Computed values

At the DFT (r2SCAN) level, LiCuTa₂S₄(0001) surface (R3̄m) shows a surface energy of 0.66 J/m2.
According to our DFT code (PBEsol), Si: the Si(001) surface with 1 Cl, 1 P, 1 Si and 2 H added, structure 5687a9 has an energy from the start of -0.11 eV.
According to DFT (r2SCAN), Si53Se (F-43m) has a magnetic moment of 0.00 μB/atom.
According to VASP (PBEsol with hybrid band edges), GaSe:Mg (N_Mg = 10^16.5 cm⁻³, T_growth = 900 °C, anion share = 0) (remark: an upper limit) has a log10 of the holes per cm³ of 0.0000.
According to the study of a defect in HSE06 (on r²SCAN+rVV10's structures), a H interstitial (Hᵢ) in KZnSb (P6̄m2) has a defect's donor level by HSE06, below the conduction-band bottom of 0.99 eV, a defect's acceptor level by HSE06, above the valence-band top of 0.26 eV and a defect's deepest level by HSE06, from the nearer band edge of 0.26 eV.
At the HSE06 defect energies with mass action level, WS₂:Nb (N_Nb = 10^20.61 cm⁻³, T_growth = 1100 °C, anion share = 0.85) (remark: in holes, at the solubility limit) shows a log10 of the doping limit per cm³ of 20.69.
According to DFT (r2SCAN), Ba2ZnF6 (I4/mmm) has a density of 5.56 g/cm³, an energy above competing phases of 4 meV/atom and a cohesive energy of 4.87 eV/atom.
According to hybrid DFT (HSE06), Sr2HfGeO6 (I4/m) has a computed band gap of 6.40 eV.
When BaTa2O6 (tetragonal, P4/mbm) is measured, the band gap is 3.8 eV. According to hybrid DFT (HSE06), BaTa₂O₆ (Amm2) has a computed least direct gap of 4.48 eV.
At the DFT (r2SCAN) level, zircon-type TaBO₄ shows a magnetic moment of 0.00 μB/atom.
At the r²SCAN+rVV10 level, PbMo6Se8 (R-3) shows a volume of 21.1 Å³/atom.
At the DFT (r2SCAN) level, Li₂PdO₂ (Immm) shows a magnetic moment of 0.00 μB/atom.